First-principles data

Compound; Space group; System; Theory; Cell parameter a [angstrom]; c [angstrom]; D_calc [g/cm3]; ⟨d_NN⟩ [angstrom]; avg. NN distance at the P site (4 neighbors) [angstrom]
tetragonal ordered InP0.5Sb0.5; P-4m2; at a pressure of 3 GPa; r2SCAN meta-GGA; 4.327; 6.145; 5.520; 2.611; 2.566